Calculated properties

When Cl_Se–V_Se complex with both defects in the same Se plane of free-standing monolayer 2H-WSe2 is calculated with HSE06 (remark: not checked against measurements), the E_bind for neutral pair from neutral constituents (> 0 is attractive) is 0.56 eV.